ZnAuF5 (P-1)
functional: DFT (r2SCAN)
electron–LO-phonon coupling constant αe: 6.62
hole Fröhlich coupling constant: 5.21
polaron binding energy Ep (holes): 221 meV
mean polar LO phonon energy: 39 meV

type-I clathrate silicon (Pm-3n)
functional: DFT (r2SCAN)
electron–LO-phonon coupling constant αe: 0.003
polaron binding energy E_pol (electron): 0.099 meV
effective mass of the electron polaron: 0.72 m0
hole Fröhlich coupling constant: 0.002
polaron binding energy Ep (holes): 0.091 meV
polaron mass for holes: 0.60 m0

NaSr3BiO6 (R-3c)
functional: DFT (r2SCAN)
electron–LO-phonon coupling constant αe: 2.25
polaron binding energy E_pol (electron): 123 meV
effective mass of the electron polaron: 0.76 m0
hole Fröhlich coupling constant: 5.18
polaron binding energy Ep (holes): 296 meV
mean polar LO phonon energy: 53 meV

BaBiO2F (P21/m)
functional: DFT (r2SCAN)
electron–LO-phonon coupling constant αe: 4.41
polaron binding energy E_pol (electron): 222 meV
effective mass of the electron polaron: 4.7 m0
hole Fröhlich coupling constant: 4.49
polaron binding energy Ep (holes): 228 meV
polaron mass for holes: 5.0 m0